Calculated properties

Formula	Space group	Case	Functional	Result
monoclinic Rb2Ge2Se5	C2/c	temperature: 200	Boltzmann equation in r2SCAN+rVV10	mean lattice thermal conductivity at 200 K by the Boltzmann equation in r2SCAN 0.31 W/(m K); lattice thermal conductivity in its worst direction at 200 K by the Boltzmann equation in r2SCAN 0.26 W/(m K); ratio of the best direction's lattice thermal conductivity to the worst's at 200 K by the Boltzmann equation in r2SCAN 1.60; mean width of the phonons, as a share of their frequency, at 200 K by the Boltzmann equation in r2SCAN 3.2 %; share of the lattice thermal conductivity that is tunnelling between modes at 200 K by the Boltzmann equation in r2SCAN 41 %
orthorhombic lead gallium oxide PbGa2O4	Ama2	temperature: 200	Boltzmann equation in r2SCAN	mean lattice thermal conductivity at 200 K by the Boltzmann equation in r2SCAN 1.56 W/(m K)